PET-OMat-S (machine-learned potential) run on (100)-oriented CoPdNi2 surface (I-4m2), 5.4 Å film finished: surface formation energy = 2.1 J/m2
SOGGA run on (11-20)-oriented Hf2CBi surface (P63/mmc), 8.5 Å film (remark: doubtful: it includes the strain energy of another functional's geometry) finished: surface formation energy = 2.0 J/m2
HSE03 run on (11-20)-oriented La2PtSe surface (R-3m), 12.4 Å film (remark: doubtful: it includes the strain energy of another functional's geometry) finished: surface formation energy = 0.9 J/m2
PET-OMAD-S (machine-learned potential) run on Mg6Ir2Rh (P-3m1), (10-10) surface, 7.8 Å film finished: surface formation energy = 1.5 J/m2